Computed values

Q: What does revTPSS give for Sc6In4AlGa [I4/mmm] (remark: doubtful: it includes the strain energy of another functional's geometry)?
A: The mixing energy relative to Sc3In2Al and Sc3In2Ga in the P4/mmm structure is 3.512 meV per atom.